Computed values

When HgPuRbS3 in #63 is calculated with r2SCAN+rVV10 shifted to the HSE06 gap, the refractive index along the a axis at 589 nm is 2.67, the RI at 589 nm (along b) is 2.30 and the refractive index at 589 nm for light polarized along c is 2.72.

We ran r2SCAN shifted to the HSE06 gap on Ac2Ba3N6Pu in #12 and found that its refractive index (589 nm, 31° from c) is 2.76, its RI at 589 nm (along b) is 3.18 and its refractive index n at 50° from [100] (λ = 589 nm) is 3.31.

We ran r2SCAN shifted to the HSE06 gap on BiGaO6Te in #163 and found that its n_o(589 nm) is 2.15 and its refractive index at 589 nm for light polarized along c is 2.16.

We ran r2SCAN+rVV10 shifted to the HSE06 gap on AsCaRb in #129 and found that its n_o(589 nm) is 2.68 and its refractive index at 589 nm for light polarized along c is 2.66.

We ran r2SCAN shifted to the HSE06 gap on BaF6Ru in #2 and found that its index of refraction at 589 nm along a principal axis tilted 39° from b is 1.67, its refractive index (589 nm, 12° from c) is 1.69 and its index of refraction at 589 nm along a principal axis tilted 53° from b is 1.72.

When BaO9Te4 in #15 is calculated with r2SCAN shifted to the HSE06 gap, the RI at 589 nm (along b) is 2.02, the refractive index along the a axis at 589 nm is 2.04 and the n(589 nm, E ⊥ ab) is 2.18.

We ran r2SCAN+rVV10 shifted to the HSE06 gap on C11H11N3O2 in P-1 and found that its refractive index n at 29° from [100] (λ = 589 nm) is 1.59, its index of refraction at 589 nm along a principal axis tilted 46° from b is 2.32 and its refractive index (589 nm, 37° from c) is 3.56.

When Br8CsPb2Pu in #10 is calculated with r2SCAN+rVV10 shifted to the HSE06 gap, the refractive index (589 nm, 25° from c) is 1.82, the RI at 589 nm (along b) is 1.89 and the refractive index n at 26° from [100] (λ = 589 nm) is 1.90.

We ran r2SCAN+U shifted to the HSE06 gap on As2MoO8Tl in #2 and found that its refractive index n at 38° from [100] (λ = 589 nm) is 2.03, its index of refraction at 589 nm along a principal axis tilted 40° from b is 2.13 and its index of refraction at 589 nm along a principal axis tilted 52° from b is 2.25.

We ran r2SCAN+U shifted to the HSE06 gap on F6HgNi2 in #162 and found that its n_o(589 nm) is 1.65 and its refractive index at 589 nm for light polarized along c is 1.64.

When NaSH (sodium bisulfide) in #11 is calculated with r2SCAN shifted to the HSE06 gap, the refractive index (589 nm, 8° from c) is 1.85, the RI at 589 nm (along b) is 1.85 and the 589 nm index of refraction with vibration direction approximately normal to (100) is 1.86.

We ran r2SCAN+rVV10 shifted to the HSE06 gap on AsCs2LiS4 in #36 and found that its refractive index along the a axis at 589 nm is 2.12, its RI at 589 nm (along b) is 2.03 and its refractive index at 589 nm for light polarized along c is 2.06.

When Cs2CePd3F12 in R-3m is calculated with r2SCAN shifted to the HSE06 gap, the n_o(589 nm) is 1.81 and the refractive index at 589 nm for light polarized along c is 1.58.

When BiGdSe3 in #160 is calculated with r2SCAN+rVV10 shifted to the HSE06 gap, the n_o(589 nm) is 4.15 and the refractive index at 589 nm for light polarized along c is 3.59.

When Ce2Cu2O2SeTe in #99 is calculated with r2SCAN shifted to the HSE06 gap, the n_o(589 nm) is 2.76 and the refractive index at 589 nm for light polarized along c is 2.73.

We ran r2SCAN shifted to the HSE06 gap on Li10O10PbSi2 in #12 and found that its RI at 589 nm (along b) is 1.77, its refractive index n at 36° from [100] (λ = 589 nm) is 1.78 and its refractive index (589 nm, 46° from c) is 1.84.